DFT results

r²SCAN gives the (100) surface of Ce2Rh4Pt2B (space group I4/mmm) a surface energy σ of 1.80 J m⁻².